Simulation summary

At the EAM (force field) level, Mg2Au2Ag3 in C2/m shows a cell volume per atom of 18 A^3/atom. According to r2SCAN, HfTaNb in P4/nmm has an a-axis length of 3.327 angstrom, a c-axis length of 10.52 angstrom, a density ρ of 12.90 g/cc, a mean distance to the closest neighbouring atom of 2.880 angstrom and an avg. distance from Ta to its 13 NNs of 3.057 angstrom. At the HSE12 level, a tin substitutional on magnesium (Sn_{Mg}) in MgZn3Ga2 in Immm (1 in 6) shows an average DOS within approximately ±0.4 eV of the Fermi level of 0.236 states/eV per atom. At the HISS level, Ti12NiAl3 in P4/mmm shows an average DOS within approximately ±0.4 eV of the Fermi level of 0.783 states/eV per atom. According to PBEsol, the (0 1 0) face of Ba2Sr2Ca3 in P-1 (17.0 Å film) has an average DOS within approximately ±0.2 eV of the Fermi level of 1.423 states/eV per atom. At the vdW-DF-cx level, a neutral mercury self-interstitial (Hg_{i}) in CdHg3Zn2Te6 in Pm (24-atom cell, from the pure elements) (remark: doubtful: it includes the strain energy of another functional's geometry) shows an E_f of 1.7 eV. According to r2SCAN, a lead substitutional on tin (Pb_{Sn}) in C15b MgCu4Sn (1 in 4) has an average DOS within approximately ±0.4 eV of the Fermi level of 0.192 states/eV per atom. At the r2SCAN level, neutral antisite phosphorus on the boron sublattice (P_{B}) (site 5 of 6) in B6N3P2As in P3m1 (48-atom cell, from the pure elements) shows an E_f of 5.5 eV. According to r2SCAN, an oxygen substitutional on fluorine (O_{F}) (site 2 of 6) in Ag3SbF12 in P-1 (1 in 24) has a total spin magnetic moment of the cell of 1 Bohr magnetons and a maximum local spin moment of 1.010 Bohr magnetons. According to LDA, CeAu4ZnGa in I-4m2 has an average DOS within approximately ±0.4 eV of the Fermi level of 1.589 states/eV per atom, a spin polarisation of the electronic states near the Fermi level of 34.21 % and a maximum local spin moment of 0.448 Bohr magnetons. At the PET-MAD-S 1.6 (machine-learned potential) level, a sulfur substitutional on bismuth (S_{Bi}) (4-fold site) in IrBi3O7 in Cmcm (1 in 12) (remark: doubtful: the cell's symmetry or starting geometry may have kept it from a lower structure) shows a substitution energy of 4.1 eV. At the r2SCAN level, a lutetium substitutional on molybdenum (Lu_{Mo}) (site 1 of 2) in MoN in P6_3/mmc (25% Lu) shows an a-axis length of 2.900 angstrom, a c-axis length of 11.64 angstrom, an average distance from the impurity site to the 6 nearest atoms of 2.381 angstrom and a per-atom volume change ΔV/V_0 of 6.123 %. According to HSE06, a neutral B interstitial in Ba2SrPt7B2 in C2/m (36-atom cell, from the pure elements) (remark: doubtful: it includes the strain energy of another functional's geometry) has an E_f of 1.1 eV. According to HSE06, neutral antisite tellurium on the sulfur sublattice (Te_{S}) in SrLaAgS2Te in Cmcm (36-atom cell, from the pure elements) has an E_f of 0.7 eV. According to PBEsol, neutral antisite cadmium on the aluminum sublattice (Cd_{Al}) (site 1 of 2) in CdAl2S3Se in P1 (35-atom cell, from the pure elements) has an E_f of 2.7 eV. At the HSE06 level, a neutral Ga-on-In antisite (site 1 of 2) in In2GaAsSb2 in P-4m2 (24-atom cell) shows a theoretical occupied-unoccupied gap of 0.115 eV. At the GAM level, a phosphorus substitutional on tellurium (P_{Te}) (site 3 of 3) in a sheet of Sb4STe5 (1 in 10) (remark: doubtful) shows a WF of 4.9 eV. At the WC level, the (11-20) face of RuNi2Cu2 in R-3m (6.4 Å film) shows an average DOS within approximately ±0.2 eV of the Fermi level of 1.103 states/eV per atom, a spin polarisation of the electronic states near the Fermi level of -20.88 % and a maximum local spin moment of 0.470 Bohr magnetons. According to HSEsol, ScPtIn2 in Cmcm has an average DOS within approximately ±0.2 eV of the Fermi level of 0.343 states/eV per atom. At the r²SCANh level, a tellurium substitutional on hafnium (Te_{Hf}) in tetragonal HfO2 (1 in 16) shows a theoretical widest band gap in the vicinity of the Fermi level of 4.498 eV and a theoretical occupied-unoccupied gap of 4.498 eV. Measurements on undoped HfO2 (phase not stated) find a band gap of 5.8 eV. According to r²SCAN+D3(BJ), V substituting for Ta (site 4 of 4) in Ta4MoS10 in R3m (8.33% V) (remark: doubtful) has an average DOS within approximately ±0.4 eV of the Fermi level of 0.424 states/eV per atom, a spin polarisation of the electronic states near the Fermi level of -4.76 % and a total spin magnetic moment of the cell of 2.881 Bohr magnetons. According to PET-MAD-S 1.6 (machine-learned potential), CaMg5Se6 in P31m has a formation enthalpy of -1.6 eV per atom. According to r²SCAN+SOC, the (11-20) face of BaSc2S3 in P-3m1 (7.6 Å film) has a WF of 2.2 eV. At the rVV10 level, a vanadium substitutional on molybdenum in MoOCl4 in I4 (1 in 4) shows a total spin magnetic moment of the cell of 1 Bohr magnetons and a maximum local spin moment of 0.401 Bohr magnetons.